First-principles data

Q: What does GGA-PBEsol give for SnSi7C4Ge4 (No. 156) ((0001) biaxial strain, ε = -0.8%)?
A: The N(E) within ~0.4 eV of E_F is 0.164 states/eV per atom, the ΔE vs. the undeformed cell is 1.208 meV atom⁻¹ and the mean in-plane stress (negative in compression) is -1.338 GPa.

Q: What does GGA-PBEsol give for Mg2LaTaN4 (magnesium lanthanum tantalum nitride) (No. 119)?
A: The calculated lowest direct band-gap energy E_dir is 0.548 eV.